Simulation summary

Task: estimate the r2SCAN result for Ti4Ir7Si6 [Im-3m].
Answer: modulus of rigidity 108 GPa, Young's modulus 280 GPa, Poisson ratio 0.30, mass density 11.6 g cm⁻³, bulk modulus −V(∂P/∂V) 236 GPa and Ranganathan–Ostoja-Starzewski anisotropy index 0.01

Task: estimate the r2SCAN result for ordered Mg0.8Hg0.2S [R3m].
Answer: conduction-band density-of-states effective mass 0.31 m_e, Nc at 300 K 4.3e+18 cm^-3, energy separation between the two lowest conduction bands 1.50 eV, effective mass of a hole (m*h) 1.1 m_e, hole DOS effective mass 2.4 m_e and effective density of states at the valence band edge at 300 K 9.2e+19 cm^-3

Q: What does r2SCAN+U give for LiCoRuF6 [P-31c]?
A: The formation energy from the elements is -2.33 eV/atom.

Q: What does HSE06 give for Fr2RbAmCl6 [Fm-3m]?
A: The calculated band gap is 3.12 eV.

Task: estimate the HSE06 result for Ba8CoTi3Si8O32 [P4].
Answer: calculated band gap 3.19 eV

Q: What does r2SCAN give for Sc3Ni2 [P-3m1]?
A: The mean atoms-in-molecules (AIM) charge on Sc is 1.39 e and the mean atoms-in-molecules (AIM) charge on Ni is -2.08 e.

Q: What does r2SCAN+rVV10 give for Er4OsBr4 [C2/c]?
A: The formation energy from the elements is -1.49 eV/atom.

Q: What does r2SCAN give for Fe2Ni [Immm]?
A: The Fe-3d N(EF) per eV per Fe atom is 0.43 and the Ni-3d N(EF) per eV per Ni atom is 0.40.

Q: What does r2SCAN+rVV10 give for AlSiAsS [P3m1]?
A: The valence-band separation Ev1 − Ev2 is 0.38 eV.

Q: What does r2SCAN+rVV10 give for Cs3Ce2PuTe6 [C2/m]?
A: The me* is 49.00 m_e.

Task: estimate the r2SCAN result for La2RhCu [P21/m].
Answer: C46 5.0 GPa

Task: estimate the r2SCAN+U+rVV10 result for Cu3NiCl8 [C2/m].
Answer: electric field gradient Vzz at Ni 6.25 ×10²¹ V/m², electric field gradient asymmetry η at the nickel nucleus 0.07, unsigned quadrupole coupling constant (QCC) of Ni 24.5 MHz and highest Ni NQR frequency 12.3 MHz

Task: estimate the r2SCAN+U result for CrWF6 [R-3].
Answer: m(Cr) 2.36 μ_B and m(W) -1.51 μ_B

Q: What does r2SCAN+rVV10 give for C5H9EuN2O8 [C2221]?
A: The 2p orbital population per N atom (occupied states) is 4.1, the band center ε_2p − E_VBM of occupied N states is -5.58 eV, the 1s orbital population per H atom (occupied states) is 0.7, the band center ε_1s − E_VBM of occupied H states is -6.21 eV, the 5d orbital population per Eu atom (occupied states) is 1.2 and the band center ε_5d − E_VBM of occupied Eu states is -4.27 eV.

Task: estimate the r2SCAN result for Y3Ni7Al2 [R-3m].
Answer: spectral width of the hyperbolic regime 0.00 eV and average interband ε₂ between 800 and 2500 nm 46

Task: estimate the r2SCAN result for Y2Ga3Sn3 [Pmmm].
Answer: volume-normalised absorption cross-section of a small spherical particle in water over 400–700 nm 10 μm²/μm³ and volume-normalised absorption cross-section of a small spherical particle in water over 700–1350 nm 2.9 μm²/μm³

Task: estimate the r2SCAN result for ScV2Ru5B2 [Cmmm].
Answer: first-neighbor distance r(Ru–B) 2.17 angstrom, first-neighbor distance r(V–Ru) 2.53 angstrom, first-neighbor distance r(Sc–B) 2.61 angstrom and first-neighbor distance r(V–B) 2.62 angstrom

Task: estimate the r2SCAN result for Hf5Sn3O [P63/mcm].
Answer: 5d orbital population per Hf atom (occupied states) 3.1, Hf 5d-band center vs. EF (occupied states) -2.55 eV, 5s orbital population per Sn atom (occupied states) 1.2, Sn 5s-band center vs. EF (occupied states) -8.59 eV, 5p orbital population per Sn atom (occupied states) 3.0 and Sn 5p-band center vs. EF (occupied states) -3.42 eV

Q: What does r2SCAN+rVV10 give for Ca5In2Sb6 [Pbam]?
A: The hole effective mass along [001] is 0.17 m_e, the hole effective mass along b is 1.1 m_e and the mh* along a is 3.0 m_e.

Q: What does r2SCAN+rVV10 give for Tl4GeBr6 [P4/mnc]?
A: The E above hull is 3 meV per atom, the cohesive energy is 2.89 eV/atom, the mass density is 6.64 g cm⁻³ and the ΔEf with SOC is -0.796 eV/atom.

Q: What does r2SCAN give for Rb5SbO4F2 [Amm2]?
A: The formation energy from the elements is -2.07 eV/atom.

Task: estimate the HSE06 result for C25H20N2O8 [P1].
Answer: calculated smallest direct gap 2.65 eV and calculated band gap in the presence of spin-orbit coupling 2.65 eV

Task: estimate the r2SCAN result for ScAgAl [P-62m].
Answer: interband contribution to ε2 at 0.5 eV 15, interband contribution to ε2 at 0.75 eV 44, interband contribution to ε2 at 1 eV 65, interband contribution to ε2 at 1.25 eV 34, interband contribution to ε2 at 1.5 eV 24 and interband contribution to ε2 at 2 eV 22

Task: estimate the r2SCAN+rVV10 result for TeS2 [C2].
Answer: mean atoms-in-molecules (AIM) basin volume for Te 31.8 Å3 and mean atoms-in-molecules (AIM) basin volume for S 24.5 Å3

Q: What does r2SCAN give for Ba2BiV3O11 [P21/c]?
A: The mean atoms-in-molecules (AIM) charge on Ba is 1.69 e, the mean atoms-in-molecules (AIM) charge on Bi is 2.08 e, the mean atoms-in-molecules (AIM) charge on V is 2.23 e and the mean atoms-in-molecules (AIM) charge on O is -1.11 e.

Task: estimate the r2SCAN result for Mg3Zn2Ga [Cmmm].
Answer: Drude plasma frequency 8.68 eV, rms Fermi velocity ⟨v_F²⟩^(1/2) 12.9 ×10⁵ m/s, interconnect figure of merit ρλ 8.76 ×10⁻¹⁶ Ω m², lowest Drude plasma frequency 8.39 eV, largest principal value of ωp 9.17 eV and resistivity scaling figure of merit ρλ for the best axis 7.95 ×10⁻¹⁶ Ω m²

Q: What does r2SCAN give for ScRuRhSi2 [I-4m2]?
A: The unscreened Drude plasma frequency ħω_p is 4.97 eV, the minimum unscreened plasma energy over polarizations is 4.39 eV, the ħω of the lowest plasmon is 18.31 eV, the total solar absorptance of an opaque surface is 46 %, the daylight transmission at 10 nm thickness is 28 % and the spectral width of the hyperbolic regime is 0.00 eV.

Task: estimate the r2SCAN result for Mg5HfRh6 [Cmmm].
Answer: formation energy from the elements -0.66 eV/atom

Task: estimate the r2SCAN result for V2O3(SeO4)2 [C2/c].
Answer: mean atoms-in-molecules (AIM) charge on V 2.33 e, mean atoms-in-molecules (AIM) charge on Se 3.01 e and mean atoms-in-molecules (AIM) charge on O -0.97 e

Q: What does r2SCAN give for BaCo2Ga6Al3 [P6/mmm] (remark: metallic, and in good metals electrons carry most of the heat)?
A: The B/G ratio is 1.34, the longitudinal acoustic velocity is 5.35 km s⁻¹, the transverse elastic wave velocity vt is 3.27 km s⁻¹, the Debye velocity is 3.61 km s⁻¹, the Debye temperature TD is 416 K and the minimum phonon thermal conductivity is 0.99 W/(m·K).

Q: What does r2SCAN give for CaLaNi2 [Amm2]?
A: The formation energy from the elements is -0.17 eV/atom.

Task: estimate the r2SCAN result for ZrIrPdGa [I-4m2].
Answer: interband contribution to ε2 at 3 eV 18 and interband contribution to ε2 at 5 eV 13